Calculated properties

[TM] B6 Nb2 Y1, (10-10) thin film, thickness ≈ 14 Å, indexed as {11-20} in the underlying hexagonal cell, Ta substituted for the outermost Nb: E_vac − EF = 5.2 eV
[LDA] (11-20)-oriented Ba1 In1 O6 Te1 surface [P312, no. 149], film thickness 10.9 Å: E_vac − EF = 7.4 eV
[HISS] (010)-oriented Au1 In1 La3 Mg2 Pt2 surface [Amm2, no. 38], film thickness 6.6 Å: E_vac − EF = 2.8 eV
[N12] (110)-oriented Nb1 Sc2 Zn1 surface [P4/mmm, no. 123], film thickness 6.5 Å: E_vac − EF = 3.3 eV